Q: What does WC give for intermetallic La10Co2InSn (I4/mmm) (remark: doubtful: it includes the strain energy of another functional's geometry)?
A: The energy of mixing from La5CoSn and La5CoIn in the P4/mmm structure is -0.995 meV/atom.